DFT results

According to SevenNet-l3i5 (machine-learned potential), Sn2Ge5Se3Te4 (space group #8) (biaxially strained by +3% in the (100) plane) has a strain energy per atom of 6.954 meV/atom and an avg. in-plane stress (+ = tension) of 1.261 GPa. At the Stillinger-Weber (force field) level, cinnabar CdTe (+2.4% shear, axes [11-20] and [0001]) shows a strain energy per atom of 0.122 meV/atom and a shear stress component of -0.004 GPa.